1. Cu2MgSiTeS3 in Pmn2_1, No. 31: HSE06 volume per atom 20.8 Å³/atom